compound; space group; system; functional; remark; formation energy [eV]
La4CSe3; P2/c, No. 13; neutral lanthanum vacancy (VLa) (next to 2 C and 4 Se), 32-site supercell, all Δμ = 0 relative to the elemental phases; PET-OMat-S (machine-learned potential); -; 2.7
W3NbS2Se6; Imm2, No. 44; neutral selenium on the tungsten site (SeW) (next to 4 S and 2 Se), 24-site supercell, all Δμ = 0 relative to the elemental phases; rev-vdW-DF2; doubtful: it includes the strain energy of another functional's geometry; 4.3